First-principles data

According to hybrid DFT (HSE06), a (11-20)-oriented film of Co2NiSi3 (about 8 Å thick ({110} on the underlying cubic axes), with Pd for the outermost Co) has a work function of 4.9 eV.
According to DFT (r2SCAN), a (100) film of ZrPd2Zn2 (about 11 Å thick (on the ordered crystal's own axes), with Au for the outermost Pd) has a work function of 4.6 eV.
According to DFT (PBEsol), a (11-20)-oriented film of BaRhCu2 (about 8 Å thick (on the ordered crystal's own axes), with Pd for the outermost Cu) has a work function of 3.6 eV.
At the DFT (r2SCAN) level, the Ta4Mo3 (100) surface [C2/m, no. 12] (15.2 Å film) shows a work function of 4.1 eV.